Calculated properties

Formula & Case & Functional & Remark & Passivation reaction energy (negative if exothermic) exchanging atoms with grey As and Ge (Fermi level at mid-gap of Ge) [eV] \\
\hline
Ge DB (three Ge back bonds) with the DB atom replaced by As near the GeO2/Ge(001) interface & located in Ge, interface 2 at a distance of 1.4 Å & HSE06 & one site in one model; not checked against measurements & -0.64 \\